Calculated properties

Formula; Symmetry; Case; Functional; Defect formation energy [eV]
hexagonal CuSrP; P63/mmc; neutral vacancy on the copper sublattice, 24-site supercell, all Δμ = 0 relative to the elemental phases; MACE-MPA-0 (machine-learned potential); 0.50